First-principles data

formula	symmetry	case	functional	remark	result
Al-Sc compound Al3Sc	Pm-3m, #221	vacancy-mediated migration of Sb, on Al's site, paired with a vacancy of Al	r²SCAN	not checked against measurements; activation energies built on it missed their lab check	migration energy for three-dimensional diffusion 1.23 eV; energy of the highest solute–vacancy exchange transition state above the lowest-energy solute–vacancy pair 1.03 eV
Rh-Al compound RhAl	Pm-3m, #221	vacancy-mediated migration of Si, starting from Si on Rh's site and a vacancy of Rh, whose lowest pair has Si moved to Al's site	PBEsol on r2SCAN geometries	not checked against measurements; an upper bound; activation energies built on it missed their lab check	migration energy for three-dimensional diffusion 2.90 eV; energy of the highest solute–vacancy exchange transition state above the lowest-energy solute–vacancy pair 0.86 eV
rhodium silicide RhSi	Pnma, #62	Pd interstitial migration, axes b < a < c	optB86b-vdW on r2SCAN geometries	not checked against measurements	energy barrier for migration parallel to [010] 0.71 eV; migration energy for three-dimensional diffusion 1.85 eV; solution energy at the highest saddle point, relative to bulk Pd 3.34 eV; ΔE (true interstitial − most stable form, on a host atom's site) 0.21 eV; activation energy for migration as a true interstitial, with no stop on a host atom's site 1.49 eV
zinc-blende GaP	F-43m	Cr migration by the interstitial mechanism, path: the lowest for long-range travel, charge +1	HSE	not checked against measurements	activation barrier for hopping 0.73 eV; pressure derivative of the migration barrier, dE_m/dP 5.1 Å^3; dE_m/dε for in-plane biaxial strain, (001) plane (ε > 0 in tension) -32 meV/%; lower limit over orientations of the slope of hopping barrier versus tensile strain, uniaxial loading along [110] -31 meV/%; max. dE_m/dε over orientations (uniaxial stress ∥ [110], tensile ε > 0) 0 meV/%
W	Im-3m	Ca migration by the vacancy mechanism, on W's site, paired with a vacancy of W	PBEsol on r2SCAN geometries	not checked against measurements	migration energy for three-dimensional diffusion 1.93 eV; energy of the highest solute–vacancy exchange transition state above the lowest-energy solute–vacancy pair 0.39 eV; vacancy–solute binding energy, positive for attraction 0.49 eV
iridium oxide IrO2	P42/mnm, #136	Pt interstitial migration	RPBE on r2SCAN geometries	not checked against measurements; a structure wasn't relaxed in its final electronic state	energy barrier for migration parallel to [001] 0.35 eV; migration energy for three-dimensional diffusion 1.82 eV; solution energy at the highest saddle point, relative to bulk Pt 6.57 eV
titanium silicide Ti5Si3	P63/mcm, #193	Nb interstitial migration	PBEsol on r2SCAN geometries	not checked against measurements	energy barrier for migration parallel to [001] 0.82 eV; migration energy for three-dimensional diffusion 3.38 eV; solution energy at the highest saddle point, relative to bulk Nb 3.53 eV; ΔE (true interstitial − most stable form, on a host atom's site) 0.28 eV; activation energy for migration as a true interstitial, with no stop on a host atom's site 0.54 eV
Mo-Al compound Mo3Al	Pm-3n, #223	vacancy-mediated migration of Pd, on Mo's site, paired with a vacancy of Mo	PBEsol on r2SCAN geometries	not checked against measurements; an upper bound; activation energies built on it missed their lab check	energy barrier for migration parallel to [010] 3.43 eV; upper bound on the migration barrier for three-dimensional diffusion 3.85 eV; energy of the highest solute–vacancy exchange transition state above the lowest-energy solute–vacancy pair 2.57 eV
Ir	Fm-3m, #225	vacancy-mediated migration of Bi, on Ir's site, paired with a vacancy of Ir	r²SCAN	not checked against measurements	migration energy for three-dimensional diffusion 2.72 eV; energy of the highest solute–vacancy exchange transition state above the lowest-energy solute–vacancy pair 0.61 eV; vacancy–solute binding energy, positive for attraction 0.90 eV
hafnium nitride HfN	Fm-3m, #225	vacancy-mediated migration of Cr, on Hf's site, paired with a vacancy of Hf	optB86b-vdW on r2SCAN geometries	not checked against measurements; activation energies built on it missed their lab check	migration energy for three-dimensional diffusion 3.46 eV; energy of the highest solute–vacancy exchange transition state above the lowest-energy solute–vacancy pair 1.94 eV
diffusion of the pair of substitutional Si and a vacancy on Ni sites in bulk CsCl-type NiAl	-	-	GGA-PBEsol	not checked against measurements; the defect's lowest form includes an antisite, and might come apart; a path might leave an antisite behind	barrier to migration 2.38 eV
Ru-Al compound Ru2Al3	I4/mmm, #139	vacancy-mediated migration of Na, on Al's site, paired with a vacancy of Al	RPBE on r2SCAN geometries	not checked against measurements; an upper bound; activation energies built on it missed their lab check	Em in the (001) plane 1.22 eV; upper bound on the migration barrier for three-dimensional diffusion 3.34 eV; energy of the highest solute–vacancy exchange transition state above the lowest-energy solute–vacancy pair 0.22 eV
tungsten carbide WC	P-6m2, #187	Ti interstitial migration	optB86b-vdW on r2SCAN geometries	not checked against measurements	Em in the (001) plane 1.71 eV; upper bound on the migration barrier for three-dimensional diffusion 2.69 eV; solution energy at the highest saddle point, relative to bulk Ti 10.93 eV
TaC	Fm-3m	Rh migration by the vacancy mechanism, on Ta's site, paired with a vacancy of Ta	optB86b-vdW on r2SCAN geometries	not checked against measurements; activation energies built on it missed their lab check	migration energy for three-dimensional diffusion 4.71 eV; energy of the highest solute–vacancy exchange transition state above the lowest-energy solute–vacancy pair 2.23 eV
NbN	P-6m2	Re migration by the interstitial mechanism	r²SCAN	not checked against measurements	Em in the (001) plane 1.67 eV; migration energy for three-dimensional diffusion 2.24 eV; solution energy at the highest saddle point, relative to bulk Re 13.98 eV
Ti3SiC2	P63/mmc, #194	vacancy-mediated migration of Mo, on Si's site, paired with a vacancy of Si	PBEsol on r2SCAN geometries	not checked against measurements; activation energies built on it missed their lab check	Em in the (001) plane 0.89 eV; energy of the highest solute–vacancy exchange transition state above the lowest-energy solute–vacancy pair 0.89 eV
diffusion of the interstitial N in bulk MnP-type NiSi	-	-	RPBE	not checked against measurements	barrier to migration 0.73 eV
TaN	P-6m2	La migration by the vacancy mechanism, on Ta's site, paired with a vacancy of Ta	r²SCAN	not checked against measurements; a structure wasn't relaxed in its final electronic state; activation energies built on it missed their lab check	Em in the (001) plane 4.33 eV; upper bound on the migration barrier for three-dimensional diffusion 4.58 eV; energy of the highest solute–vacancy exchange transition state above the lowest-energy solute–vacancy pair 1.02 eV
niobium nitride Nb2N	P-31m, #162	Sn interstitial migration	r²SCAN	not checked against measurements; a lower, disordered structure isn't counted	Em in the (001) plane 0.96 eV; migration energy for three-dimensional diffusion 2.06 eV; solution energy at the highest saddle point, relative to bulk Sn 9.19 eV; ΔE (true interstitial − most stable form, on a host atom's site) 0.32 eV; activation energy for migration as a true interstitial, with no stop on a host atom's site 0.64 eV
tantalum nitride Ta2N	P-31m, #162	vacancy-mediated migration of In, on Ta's site, paired with a vacancy of Ta	PBEsol on r2SCAN geometries	not checked against measurements; activation energies built on it missed their lab check	Em in the (001) plane 3.98 eV; upper bound on the migration barrier for three-dimensional diffusion 4.43 eV; energy of the highest solute–vacancy exchange transition state above the lowest-energy solute–vacancy pair 0.94 eV
IrSi	Pnma	Cu migration by the interstitial mechanism, axes b < a < c	r²SCAN	not checked against measurements	energy barrier for migration parallel to [010] 1.13 eV; Em in the (100) plane 1.54 eV; migration energy for three-dimensional diffusion 1.62 eV; solution energy at the highest saddle point, relative to bulk Cu 2.73 eV
titanium boride TiB2	P6/mmm, #191	Ga interstitial migration	PBEsol on r2SCAN geometries	not checked against measurements	Em in the (001) plane 2.89 eV; migration energy for three-dimensional diffusion 3.06 eV; ΔE (true interstitial − most stable form, on a host atom's site) 2.55 eV; activation energy for migration as a true interstitial, with no stop on a host atom's site 0.34 eV
theta-Al2O3	-	Y–vacancy pair moving on the Al sublattice, path: the lowest for long-range travel along one line, charge -3	r²SCAN	not checked against measurements	activation barrier for hopping 3.10 eV
molybdenum carbide MoC	P-6m2, #187	vacancy-mediated migration of Bi, on Mo's site, paired with a vacancy of Mo	PBEsol on r2SCAN geometries	not checked against measurements; activation energies built on it missed their lab check	migration energy for three-dimensional diffusion 3.89 eV; energy of the highest solute–vacancy exchange transition state above the lowest-energy solute–vacancy pair 1.68 eV